{"formula": "Sc2Se2S", "sg": "C2/m, No. 12", "xc": "r²SCAN+rVV10", "D_calc [g cm⁻³]": 4.08, "decomposition energy ΔE_d (compound minus competing phases) [meV per atom]": 7, "cohesive energy [eV per atom]": 5.43}
{"formula": "Cu3Zr4", "sg": "I4/mmm, No. 139", "case": "non-spin-polarized", "xc": "DFT (r2SCAN)", "D_calc [g cm⁻³]": 7.27, "cohesive energy [eV per atom]": 5.02, "density of states at the Fermi energy [per eV per atom]": 1.329}
{"formula": "Ni27TiSi26", "sg": "Pm-3m, No. 221", "xc": "DFT (r2SCAN)", "D_calc [g cm⁻³]": 6.58, "decomposition energy ΔE_d (compound minus competing phases) [meV per atom]": 236, "cohesive energy [eV per atom]": 4.93, "density of states at the Fermi energy [per eV per atom]": 0.23}
{"formula": "ferroelectric NbLiO3", "sg": "R3c, No. 161", "xc": "DFT (r2SCAN)", "D_calc [g cm⁻³]": 4.64, "decomposition energy ΔE_d (compound minus competing phases) [meV per atom]": -27, "cohesive energy [eV per atom]": 6.09, "lab value": "density 4.6 g/cm³"}
{"formula": "Au3Sc2Li", "sg": "P-3m1, No. 164", "xc": "DFT (r2SCAN)", "D_calc [g cm⁻³]": 10.47, "decomposition energy ΔE_d (compound minus competing phases) [meV per atom]": 5, "cohesive energy [eV per atom]": 4.06, "density of states at the Fermi energy [per eV per atom]": 0.52}
{"formula": "double perovskite WCoBa2O6", "xc": "r²SCAN+U", "D_calc [g cm⁻³]": 7.59, "decomposition energy ΔE_d (compound minus competing phases) [meV per atom]": -44}
{"formula": "NiCuS2", "sg": "Cmc2_1, No. 36", "xc": "r²SCAN+rVV10", "D_calc [g cm⁻³]": 4.80, "decomposition energy ΔE_d (compound minus competing phases) [meV per atom]": 33, "cohesive energy [eV per atom]": 4.17, "density of states at the Fermi energy [per eV per atom]": 0.16}
{"formula": "MgRu4Sn3", "sg": "I4/mmm", "xc": "DFT (r2SCAN)", "D_calc [g cm⁻³]": 10.22, "decomposition energy ΔE_d (compound minus competing phases) [meV per atom]": 10, "cohesive energy [eV per atom]": 4.72, "density of states at the Fermi energy [per eV per atom]": 0.30}
{"formula": "hexagonal K2GeF6", "sg": "P6_3mc, No. 186", "xc": "DFT (r2SCAN)", "D_calc [g cm⁻³]": 3.38, "decomposition energy ΔE_d (compound minus competing phases) [meV per atom]": -64, "cohesive energy [eV per atom]": 4.20, "lab value": "K2GeF6 (cubic, Fm-3m): density 3.01 g/cm³"}
{"formula": "Ir2Th2Si", "sg": "C2/c, No. 15", "xc": "DFT (r2SCAN)", "D_calc [g cm⁻³]": 13.86, "decomposition energy ΔE_d (compound minus competing phases) [meV per atom]": 133, "cohesive energy [eV per atom]": 7.12, "density of states at the Fermi energy [per eV per atom]": 0.62}
{"formula": "Hf2Si", "sg": "I4/mcm", "xc": "r²SCAN+rVV10", "D_calc [g cm⁻³]": 11.60, "decomposition energy ΔE_d (compound minus competing phases) [meV per atom]": -77, "cohesive energy [eV per atom]": 6.87, "density of states at the Fermi energy [per eV per atom]": 0.38, "lab value": "density 11.7 g/cm³ (tetragonal, calculated from lattice constants)"}
{"formula": "CdMgS2", "sg": "P-4m2, No. 115", "xc": "DFT (r2SCAN)", "D_calc [g cm⁻³]": 3.48, "decomposition energy ΔE_d (compound minus competing phases) [meV per atom]": 17, "cohesive energy [eV per atom]": 3.40}
{"formula": "VMg4O5", "sg": "C2/m, No. 12", "xc": "r²SCAN+U", "D_calc [g cm⁻³]": 4.00, "decomposition energy ΔE_d (compound minus competing phases) [meV per atom]": 4}
{"formula": "Ta2N3", "sg": "Ia-3", "xc": "DFT (r2SCAN)", "D_calc [g cm⁻³]": 11.55, "decomposition energy ΔE_d (compound minus competing phases) [meV per atom]": 122, "cohesive energy [eV per atom]": 7.22, "density of states at the Fermi energy [per eV per atom]": 0.58}
{"formula": "GaYTe3", "sg": "Cmc2_1, No. 36", "xc": "rev-vdW-DF2", "D_calc [g cm⁻³]": 5.30, "decomposition energy ΔE_d (compound minus competing phases) [meV per atom]": 45}
{"formula": "MgNd2Se4", "sg": "Fd-3m, No. 227", "xc": "r²SCAN+rVV10", "D_calc [g cm⁻³]": 4.98, "decomposition energy ΔE_d (compound minus competing phases) [meV per atom]": 92}
{"formula": "AlGaCu2Se4", "sg": "I-4, No. 82", "xc": "DFT (r2SCAN)", "D_calc [g cm⁻³]": 5.16, "decomposition energy ΔE_d (compound minus competing phases) [meV per atom]": 1, "cohesive energy [eV per atom]": 3.70}
{"formula": "kappa-NiW4Hf9", "xc": "DFT (r2SCAN)", "D_calc [g cm⁻³]": 14.47, "decomposition energy ΔE_d (compound minus competing phases) [meV per atom]": -8, "cohesive energy [eV per atom]": 6.85, "density of states at the Fermi energy [per eV per atom]": 0.91}
{"formula": "spinel Co3S4", "xc": "BEEF-vdW", "D_calc [g cm⁻³]": 4.78, "decomposition energy ΔE_d (compound minus competing phases) [meV per atom]": -23, "lab value": "density 4.85 g/cm³ (linnaeite)"}
{"formula": "LuYO2(O2)", "sg": "P3m1", "xc": "r²SCAN+rVV10", "D_calc [g cm⁻³]": 6.89, "decomposition energy ΔE_d (compound minus competing phases) [meV per atom]": 142, "cohesive energy [eV per atom]": 6.50}
{"formula": "Bi2Pd2Ba", "sg": "P2_1/m, No. 11", "xc": "DFT (r2SCAN)", "D_calc [g cm⁻³]": 9.62, "decomposition energy ΔE_d (compound minus competing phases) [meV per atom]": -53, "cohesive energy [eV per atom]": 3.66, "density of states at the Fermi energy [per eV per atom]": 0.50}
{"formula": "Hf7SiO16", "sg": "P1", "xc": "SCAN", "D_calc [g cm⁻³]": 9.57}
{"formula": "Y2PI2", "sg": "R-3m, No. 166", "xc": "r²SCAN+D4", "D_calc [g cm⁻³]": 4.97, "decomposition energy ΔE_d (compound minus competing phases) [meV per atom]": -96, "density of states at the Fermi energy [per eV per atom]": 0.28}
{"formula": "inverse perovskite SnLa3N", "xc": "DFT (r2SCAN)", "D_calc [g cm⁻³]": 6.83, "decomposition energy ΔE_d (compound minus competing phases) [meV per atom]": -39, "cohesive energy [eV per atom]": 5.11, "density of states at the Fermi energy [per eV per atom]": 0.63}
{"formula": "Bi2SrTe4", "sg": "Pnma, No. 62", "xc": "DFT (r2SCAN)", "D_calc [g cm⁻³]": 6.63, "decomposition energy ΔE_d (compound minus competing phases) [meV per atom]": 46, "cohesive energy [eV per atom]": 2.94}
{"formula": "GaSr3N3", "sg": "P6_3/m, No. 176", "xc": "DFT (r2SCAN)", "D_calc [g cm⁻³]": 4.64, "decomposition energy ΔE_d (compound minus competing phases) [meV per atom]": -30, "cohesive energy [eV per atom]": 4.03, "lab value": "density 4.616 g/cm³ (hexagonal, 235 K, X-ray density)"}
{"formula": "Ga3InO6", "sg": "P-1, No. 2", "xc": "DFT (r2SCAN)", "D_calc [g cm⁻³]": 6.13, "decomposition energy ΔE_d (compound minus competing phases) [meV per atom]": 12, "cohesive energy [eV per atom]": 4.81}
{"formula": "V16PdBi15O64", "sg": "Imm2, No. 44", "xc": "DFT (r2SCAN)", "D_calc [g cm⁻³]": 6.19, "decomposition energy ΔE_d (compound minus competing phases) [meV per atom]": 22, "cohesive energy [eV per atom]": 5.14}
{"formula": "VMg2O4", "sg": "I4_1/amd, No. 141", "xc": "r²SCAN+U", "D_calc [g cm⁻³]": 3.76, "decomposition energy ΔE_d (compound minus competing phases) [meV per atom]": 43, "lab value": "VMg2O4 (spinel, Fd-3m): density 3.66 g/cm³ (X-ray density)"}
{"formula": "SrZnOS", "sg": "P63mc", "xc": "DFT (r2SCAN)", "D_calc [g cm⁻³]": 4.35, "decomposition energy ΔE_d (compound minus competing phases) [meV per atom]": -3, "cohesive energy [eV per atom]": 4.32}
{"formula": "beta-FeMoO4", "sg": "C2/m", "xc": "r²SCAN+U", "D_calc [g cm⁻³]": 4.33, "decomposition energy ΔE_d (compound minus competing phases) [meV per atom]": 19, "lab value": "density 4.368 g/cm³ (β (MnMoO4 type, monoclinic), X-ray density)"}
{"formula": "TaNbS4", "sg": "Pm", "xc": "vdW-DF3-opt2", "D_calc [g cm⁻³]": 5.80, "decomposition energy ΔE_d (compound minus competing phases) [meV per atom]": 5, "density of states at the Fermi energy [per eV per atom]": 0.75}